{"compound": "LaRuFeP2", "space_group": "I-4m2", "system": "(100) surface, 3.9 Å film", "method": "PBEsol+SOC", "E_vac − E_F [eV]": 4.44}
{"compound": "V-W-Mo compound V2WMo2", "space_group": "R-3m", "system": "(0001) facet, 8.9 Å thick layer", "method": "r2SCAN", "E_vac − E_F [eV]": 4.00}